Hf$_2$TaC$_2$ (space group #15) by r²SCAN → average interband dielectric loss factor ε″ over the 800–2500 nm band 25